With r²SCAN, we obtain for T2-MgAl2C2 (face: (0 0 1)) an A({0001})/A_total from the Wulff construction of 26 %.